Simulation summary

Compound  Space group  Theory  net magnetic moment μ [μB/atom]
KLuCo$_{2}$O$_{5}$  No. 123  r2SCAN+U  0.00
NpCo$_{2}$Si$_{2}$  No. 139  PBE  0.00
NaFe2O3  C2  r2SCAN+U  0.00
Ti$_{2}$FeNi$_{2}$Sn$_{2}$  No. 122  PBE  0.00
La$_{2}$ZnAs$_{4}$  No. 119  r²SCAN  0.00
CuCd$_{2}$InSe$_{4}$  No. 8  r2SCAN+rVV10  0.00
MgF$_{2}$·4H$_{2}$O  No. 87  r2SCAN+D3  0.00
Ba$_{2}$MnTeO$_{6}$  No. 225  HSE06  0.00
Na12Cu3Se8  I-4m2  r2SCAN+rVV10  0.04
TlSe-type KInS2  I4/mcm  PBE  0.00
Li$_{2}$Pt(OH)$_{6}$  No. 148  r2SCAN+rVV10  0.00
half-Heusler ZrPtSn  -  PBE0  0.00